| Compound | Symmetry | Case | Method | Remark | Formation energy [eV] |
|---|---|---|---|---|---|
| Hf₄C₃N | Pm3̄m | neutral nitrogen on the carbon site, 32-atom supercell, referenced to the pure elements | DFT (PBEsol) | - | -2.08 |
| gallium aluminum arsenide (Ga₅AlAs₆) | P3m1 | neutral vacant gallium site (site 2 of 5), 36-atom supercell, referenced to the pure elements | DFT-LDA | doubtful: it includes the strain energy of another functional's geometry | 3.56 |
| Hf2ZrGeO8 | P2/m | neutral Li interstitial, 24-atom cell, from the pure elements | DFT (r2SCAN) | - | -0.39 |
| wurtzite ZnS | P6₃mc | neutral vacant zinc site, supercell size: 36 atoms, chemical potential limit: Zn-rich | PET-OMat-S (machine-learned potential) | - | 4.06 |
| lithium cobalt arsenide (LiCoAs) | P4/nmm | neutral carbon interstitial, 24-atom supercell, referenced to the pure elements | DFT (PBEsol) | - | 2.09 |
| orthorhombic Ba₂SiO₄ | Pnma | neutral vacant barium site (20-fold site), 28-atom supercell, referenced to the pure elements | DFT (PBEsol) | - | 8.66 |
| Ge4SSeTe2 | Pm | neutral Te-on-Se antisite, under -1.5% of biaxial strain in the (010) plane (on the ordered crystal's own axes), 32-atom cell, from the pure elements | vdW-DF-C09 | doubtful: it includes the strain energy of another functional's geometry | 0.57 |
| GeSiO₄ | P2₁/c | neutral vacant oxygen site (next to 1 Ge and 2 Si), 36-atom supercell, referenced to the pure elements | SevenNet-0+D3(BJ) (machine-learned potential) | - | 5.70 |
| niobium molybdenum carbide (NbMoC₂) | Pmm2 | neutral vacant carbon site (next to 4 Mo and 2 Nb), 32-atom supercell, referenced to the pure elements | DFT (PBEsol) | - | 1.12 |
| gallium aluminum nitride (GaAlN₂) | P3m1 | neutral vacant nitrogen site (next to 4 Ga), 32-atom supercell, referenced to the pure elements | PBE+D3(BJ) | doubtful: it includes the strain energy of another functional's geometry | 3.61 |
| rubidium tungsten oxide (RbW₂O₆) | Fm3̄m | neutral vacant tungsten site, 36-atom supercell, referenced to the pure elements | PET-MAD-S 1.6 (machine-learned potential) | - | 12.88 |
| scandium indium gallium oxide (Sc₂InGaO₆) | P3̄m1 | neutral gallium on the scandium site, 30-atom supercell, referenced to the pure elements | DFT (PBE) | doubtful: it includes the strain energy of another functional's geometry | 3.78 |